DFT-r2SCAN gives a (001) slab of PdAu2Cu2Zn2 (space group No. 12) (12.5 Å thick film) a mean NN distance of 2.638 Å, a vertical distance between the film's topmost and bottommost nuclei of 11.45 Å and a smallest interatomic separation of 2.617 Å. DFT-r2SCAN predicts that a (010) slab of Au3Sb2 (space group No. 72) (11.3 Å thick film) has a mean NN distance of 2.741 Å, a vertical distance between the film's topmost and bottommost nuclei of 8.937 Å and a smallest interatomic separation of 2.685 Å.